- AlB2-type manganese diboride in P6/mmm, hexagonal: RPBE spin moment of Mn 2.37 μB; vs experimental value: ordered moment = 2.6 μB (for Mn, 77 K)
- cubic praseodymium hexaboride in Pm-3m, cubic: AM05 formation energy -0.48 eV per atom
- C15 ZrCr2 in Fd-3m: MS2 elastic constant C33 241 GPa, elastic constant C44 54.0 GPa, elastic constant C66 54.0 GPa
- BaTiSi3O9 in P-6c2: RPBE isotropic shear modulus 53.8 GPa, isotropic Young's modulus 137 GPa, isotropic Poisson's ratio 0.270, elastic constant C11 165 GPa, elastic constant C12 54.7 GPa, elastic constant C13 65.7 GPa